DFT results

Within PBE+D3(BJ), a sheet of HfTaSSe3 [Cm] (2 layers) is found to have a calculated energy band gap of 0.00 eV.